According to r2SCAN meta-GGA, C2CrN4Nb4V (Cm) has a density of 7.496 g/cm³, a mean distance to the nearest neighbour of 2.156 Å, a lattice constant a of 5.844 Å, a lattice constant b of 5.587 Å, a lattice constant c of 7.666 Å and a β of the conventional cell of 101.0 °.
According to r2SCAN meta-GGA, GeNi2Ru2Si3Sr2 (C2) (remark: without LO-TO splitting) has a top optical phonon of 416 cm-1.